Task: estimate the a learned potential, on a structure that the potential relaxed and DFT didn't result for orthorhombic TiMnCaO₄ (Pmc2₁).
Answer: MLIP-relaxed volume (no DFT relaxation) 11.00 A^3/atom, ΔE_f with both energy and relaxation from an ML potential instead of DFT -2.984 eV per atom and energy relative to competing phases from a machine-learning potential, on a geometry optimized with the potential but not with DFT 62 meV/atom

Q: What does a learned potential, on a structure that the potential relaxed and DFT didn't give for hexagonal Re₃AlN₆ (P6₃/mcm)?
A: The MLIP-relaxed volume (no DFT relaxation) is 10.31 A^3/atom, the ΔE_f with both energy and relaxation from an ML potential instead of DFT is -0.198 eV per atom and the energy relative to competing phases from a machine-learning potential, on a geometry optimized with the potential but not with DFT is 152 meV/atom.

Q: What does a learned potential, on a structure that the potential relaxed and DFT didn't give for orthorhombic Sn₆MoV₈CsSb₅ (Cmmm)?
A: The MLIP-relaxed volume (no DFT relaxation) is 22.64 A^3/atom, the ΔE_f with both energy and relaxation from an ML potential instead of DFT is -0.228 eV per atom and the energy relative to competing phases from a machine-learning potential, on a geometry optimized with the potential but not with DFT is 24 meV/atom.

Q: What does a learned potential, on a structure that the potential relaxed and DFT didn't give for Zr4Pb2C2N (P-3m1)?
A: The MLIP-relaxed volume (no DFT relaxation) is 16.86 A^3/atom, the ΔE_f with both energy and relaxation from an ML potential instead of DFT is -0.964 eV per atom and the energy relative to competing phases from a machine-learning potential, on a geometry optimized with the potential but not with DFT is 84 meV/atom.

Task: estimate the a learned potential, on a structure that the potential relaxed and DFT didn't result for tetragonal Sn₃ScCa₄ (I4/mcm).
Answer: MLIP-relaxed volume (no DFT relaxation) 28.51 A^3/atom, ΔE_f with both energy and relaxation from an ML potential instead of DFT -0.736 eV per atom and energy relative to competing phases from a machine-learning potential, on a geometry optimized with the potential but not with DFT -7 meV/atom

Q: What does a learned potential, on a structure that the potential relaxed and DFT didn't give for trigonal Pt₈Na (P3̄m1)?
A: The MLIP-relaxed volume (no DFT relaxation) is 14.98 A^3/atom, the ΔE_f with both energy and relaxation from an ML potential instead of DFT is 0.001 eV per atom and the energy relative to competing phases from a machine-learning potential, on a geometry optimized with the potential but not with DFT is 84 meV/atom.

Q: What does a learned potential, on a structure that the potential relaxed and DFT didn't give for monoclinic Sc₁₆GdBa₁₄KO₄₀ (Pm)?
A: The MLIP-relaxed volume (no DFT relaxation) is 15.27 A^3/atom, the ΔE_f with both energy and relaxation from an ML potential instead of DFT is -3.501 eV per atom and the energy relative to competing phases from a machine-learning potential, on a geometry optimized with the potential but not with DFT is 54 meV/atom.

Q: What does a learned potential, on a structure that the potential relaxed and DFT didn't give for tetragonal ZnCu₂₃As₇TeS₃₂ (P4̄2m)?
A: The MLIP-relaxed volume (no DFT relaxation) is 18.35 A^3/atom, the ΔE_f with both energy and relaxation from an ML potential instead of DFT is -0.274 eV per atom and the energy relative to competing phases from a machine-learning potential, on a geometry optimized with the potential but not with DFT is 35 meV/atom.

Q: What does a learned potential, on a structure that the potential relaxed and DFT didn't give for trigonal Be₂TiC₂ (P3̄m1)?
A: The MLIP-relaxed volume (no DFT relaxation) is 8.08 A^3/atom, the ΔE_f with both energy and relaxation from an ML potential instead of DFT is -0.531 eV per atom and the energy relative to competing phases from a machine-learning potential, on a geometry optimized with the potential but not with DFT is 42 meV/atom.

Task: estimate the a learned potential, on a structure that the potential relaxed and DFT didn't result for Na2FeCo3Al6Si2 (P4mm).
Answer: MLIP-relaxed volume (no DFT relaxation) 15.12 A^3/atom, ΔE_f with both energy and relaxation from an ML potential instead of DFT -0.285 eV per atom and energy relative to competing phases from a machine-learning potential, on a geometry optimized with the potential but not with DFT 101 meV/atom

Q: What does a learned potential, on a structure that the potential relaxed and DFT didn't give for Mg4Ta5C8 (Immm)?
A: The MLIP-relaxed volume (no DFT relaxation) is 11.92 A^3/atom, the ΔE_f with both energy and relaxation from an ML potential instead of DFT is -0.258 eV per atom and the energy relative to competing phases from a machine-learning potential, on a geometry optimized with the potential but not with DFT is 176 meV/atom.

Task: estimate the a learned potential, on a structure that the potential relaxed and DFT didn't result for HfZr2Sn (P42/n).
Answer: MLIP-relaxed volume (no DFT relaxation) 22.76 A^3/atom, ΔE_f with both energy and relaxation from an ML potential instead of DFT -0.358 eV per atom and energy relative to competing phases from a machine-learning potential, on a geometry optimized with the potential but not with DFT 94 meV/atom